Calculated properties

When AuIn6Sn2 (P-62m) is calculated with r2SCAN meta-GGA, the real dielectric function ε1(633 nm) is -34 and the imaginary permittivity ε″ at 633 nm is 29.
When ScYZn2 (P4/mmm) is calculated with r2SCAN meta-GGA, the real dielectric function ε1(633 nm) is 1.2 and the imaginary permittivity ε″ at 633 nm is 18.
When Al7Au2Mg3 (R-3m) is calculated with r2SCAN meta-GGA, the real dielectric function ε1(633 nm) is -24 and the imaginary permittivity ε″ at 633 nm is 33.
We ran r2SCAN meta-GGA on Ir4PdTa5 (P4/mmm) and found that its real dielectric function ε1(633 nm) is 7.4 and its imaginary permittivity ε″ at 633 nm is 15.
When MgPdY4Zn2 (R-3m) is calculated with r2SCAN meta-GGA, the real dielectric function ε1(633 nm) is 0.38 and the imaginary permittivity ε″ at 633 nm is 15.
When Nb2RhTi5 (Fmm2) is calculated with r2SCAN meta-GGA, the real dielectric function ε1(633 nm) is -1.6 and the imaginary permittivity ε″ at 633 nm is 25.
When Pd5GeP (P4/mmm) is calculated with r2SCAN meta-GGA, the real dielectric function ε1(633 nm) is -1.8 and the imaginary permittivity ε″ at 633 nm is 31.
We ran r2SCAN meta-GGA on AuMg2Pd2 (C2/m) and found that its real dielectric function ε1(633 nm) is -8.9 and its imaginary permittivity ε″ at 633 nm is 9.1.
We ran r2SCAN meta-GGA on In9Ni2Sr (P6/mmm) and found that its real dielectric function ε1(633 nm) is -16 and its imaginary permittivity ε″ at 633 nm is 25.
We ran r2SCAN meta-GGA on Ga2Pd9Sc (P4/mmm) and found that its real dielectric function ε1(633 nm) is 4.2 and its imaginary permittivity ε″ at 633 nm is 26.
When Pt3Si (I4/mcm) is calculated with r2SCAN meta-GGA, the real dielectric function ε1(633 nm) is 4.4 and the imaginary permittivity ε″ at 633 nm is 27.
When YAuIn (P63/mmc) is calculated with r2SCAN meta-GGA, the real dielectric function ε1(633 nm) is -6.6 and the imaginary permittivity ε″ at 633 nm is 21.
We ran r2SCAN meta-GGA on V6RuGe (Pm-3) and found that its real dielectric function ε1(633 nm) is -6.8 and its imaginary permittivity ε″ at 633 nm is 29.
We ran r2SCAN meta-GGA on In8Mg3 (C2/m) and found that its real dielectric function ε1(633 nm) is -42 and its imaginary permittivity ε″ at 633 nm is 17.
When AgAl4Ga (P2/c) is calculated with r2SCAN meta-GGA, the real dielectric function ε1(633 nm) is -48 and the imaginary permittivity ε″ at 633 nm is 32.
We ran r2SCAN meta-GGA on NbRhZn (Imm2) and found that its real dielectric function ε1(633 nm) is 3.6 and its imaginary permittivity ε″ at 633 nm is 20.
When AlPtTi2 (Immm) is calculated with r2SCAN meta-GGA, the real dielectric function ε1(633 nm) is 2.4 and the imaginary permittivity ε″ at 633 nm is 18.
When BaCuRh2 (R-3m) is calculated with r2SCAN meta-GGA, the real dielectric function ε1(633 nm) is 3.6 and the imaginary permittivity ε″ at 633 nm is 17.
When Ba2CaBiO6 (Fm-3m) is calculated with r2SCAN meta-GGA, the real dielectric function ε1(633 nm) is 2.7 and the imaginary permittivity ε″ at 633 nm is 0.06.
We ran r2SCAN meta-GGA on Ge3MgPd4Y2 (P-4m2) and found that its real dielectric function ε1(633 nm) is -4.3 and its imaginary permittivity ε″ at 633 nm is 9.9.
We ran r²SCAN+rVV10 on NiSTl (P2_1/c) and found that its real dielectric function ε1(633 nm) is 7.4 and its imaginary permittivity ε″ at 633 nm is 14.
We ran r2SCAN meta-GGA on As2Rh (Pnnm) and found that its real dielectric function ε1(633 nm) is 16 and its imaginary permittivity ε″ at 633 nm is 14.
When Ag4Al2Ca (I4/mmm) is calculated with r2SCAN meta-GGA, the real dielectric function ε1(633 nm) is -9.7 and the imaginary permittivity ε″ at 633 nm is 17.
When Ru2VZn (Cmcm) is calculated with r2SCAN meta-GGA, the real dielectric function ε1(633 nm) is 8.9 and the imaginary permittivity ε″ at 633 nm is 47.
When HfTaNb2 (P4/mmm) is calculated with r2SCAN meta-GGA, the real dielectric function ε1(633 nm) is -9.0 and the imaginary permittivity ε″ at 633 nm is 11.
We ran r²SCAN+rVV10 on BaCaCuSb2 (Cmc2_1) and found that its real dielectric function ε1(633 nm) is 7.9 and its imaginary permittivity ε″ at 633 nm is 5.9.
We ran r2SCAN meta-GGA on Ir2Pt (Immm) and found that its real dielectric function ε1(633 nm) is -24 and its imaginary permittivity ε″ at 633 nm is 35.
We ran r2SCAN meta-GGA on Y5SbS4 (Immm) and found that its real dielectric function ε1(633 nm) is -3.1 and its imaginary permittivity ε″ at 633 nm is 2.5.
When Y2In3Si (Pmm2) is calculated with r2SCAN meta-GGA, the real dielectric function ε1(633 nm) is -1.7 and the imaginary permittivity ε″ at 633 nm is 25.
When CuHf3Sb2Zr3 (P-62m) is calculated with r2SCAN meta-GGA, the real dielectric function ε1(633 nm) is 5.0 and the imaginary permittivity ε″ at 633 nm is 18.
When SbSc3Te2 (C2/c) is calculated with r²SCAN+rVV10, the real dielectric function ε1(633 nm) is 5.2 and the imaginary permittivity ε″ at 633 nm is 6.4.
We ran r2SCAN meta-GGA on Mg7Ag (Fm-3m) and found that its real dielectric function ε1(633 nm) is -28 and its imaginary permittivity ε″ at 633 nm is 9.8.